Crystal; Symmetry; Case; Functional; Remark; Result
mono-Cl-terminated Si(100)-(2×1) (one Cl bonded to each dimer atom); -; "etch step Cl2(g) → Cl (near the surface, with no covalent bond to it) + Cl (on a further Si), with none of the surface's bonds parted (the first reaction of Cl2 near the Si-Ge back bond of (*Ge)SiCl3; once the site has reacted with 2 Cl2; Ge in place of two of the site's Si neighbours), 1.18 nm² cell"; transition-state theory on RPBE//r2SCAN+rVV10; "r2SCAN+rVV10 missed its lab check on barriers; a higher saddle may lie on the way; another bond may react more easily; includes the strain of a crowded layer"; "log10 of the rate per empty site in s⁻¹ for gas-phase reactant at 1 Torr crossing the barrier at 25 °C -32.0; log10 of the rate per empty site in s⁻¹ for gas-phase reactant at 1 Torr crossing the barrier at 250 °C -17.2; log10 of the rate per empty site in s⁻¹ for gas-phase reactant at 1 Torr crossing the barrier at 600 °C -9.2"
AlH(CH3)2 adsorbed on Al/Ni-terminated NiAl(110) precovered with 12.8 Al per nm²; -; 0.94 nm² cell; rev-vdW-DF2; -; "q_Bader(ads) -0.27 e; Δφ on adsorption 0.08 eV; highest unscaled harmonic adsorbate frequency ω_max 3006 1/cm"
clean CoSi2(111) surface with Si–Co–Si trilayer termination; -; "Cl atom (in Cl3Ge; bonded to Ge, and to Si of the surface) of reacted GeCl4 (split into Cl3Ge (on Co and Si) and Cl (on Co and Si)), coverage 0.91 per nm²"; PBEsol ΔSCF on r2SCAN+rVV10 geometries; "not checked against measurements; other products may be lower"; ΔBE(Cl 2p3/2) vs. Cl bonded to Ge in GeCl4(g) (adsorbate-free surface work function Φ added) -2.73 eV
4H-SiC; P63mc; (P_{Si}–H_{i}) defect complex, on the hexagonal site of Si, net spin 1 μB at charge +1 and 0 μB at charge 0, in a metastable form at charge 0; HSE06 hybrid DFT; one charge is never the lowest (negative U); "total mass-weighted distortion ΔQ (+1/0) 1.16 amu^½ Å; maximum ionic displacement between the +1 and 0 charge states 0.18 Å"